crystal & symmetry & system & method & result \\
\hline
BaAc5Sb2Te3S & No. 123 & - & r2SCAN+rVV10 & ρ_calc 7.23 g/cm³; E_hull (compound itself excluded from the hull) 58 meV atom⁻¹; atomization energy per atom 4.94 eV per atom; density of states at the Fermi level 0.38 per eV per atom \\
HfZrOsAu2 & No. 107 & - & r2SCAN meta-GGA & ΔH_f -0.58 eV per atom \\
ScHf4Ti4N11 & C2/m & - & r2SCAN meta-GGA & ΔH_f -1.85 eV per atom \\
La4Pd2ThTe8 & P2 & - & r2SCAN+rVV10 & ρ_calc 7.18 g/cm³; E_hull (compound itself excluded from the hull) 18 meV atom⁻¹; atomization energy per atom 5.04 eV per atom \\
K3Ba2TaO6 & No. 12 & - & HSE06 hybrid DFT & computed electronic band gap 4.50 eV \\
SrCu2Ge2 & No. 139 & (103)-oriented surface, slab: large & r2SCAN meta-GGA & hydrogen adsorption energy calculated with the r²SCAN functional -0.18 eV \\
TaPt & No. 51 & (111)-oriented surface & DFT (PBEsol) & surface energy 2.56 J/m^2 \\
KBiO2 & No. 15 & - & HSE06 hybrid DFT & computed smallest direct gap 2.72 eV; computed SOC-corrected band gap 2.69 eV \\
Sc2TeSe2 & No. 166 & - & r2SCAN meta-GGA & ion-clamped dielectric constant (r²SCAN) 9.57 \\
W7TcSi2 & No. 123 & - & r2SCAN meta-GGA & volume 15.0 Å3/atom \\
CuRhTe4 & No. 10 & - & r2SCAN+D4 & ρ_calc 7.49 g/cm³; E_hull (compound itself excluded from the hull) 10 meV atom⁻¹; density of states at the Fermi level 0.32 per eV per atom \\
HgAl7Cr7TaSb8O48 & No. 5 & - & r2SCAN+U & K_0 225 GPa \\